Calculated properties

crystal; symmetry; method; volume [Å³/atom]
Ag4TiTe4; I-42m, tetragonal; optB88-vdW; 30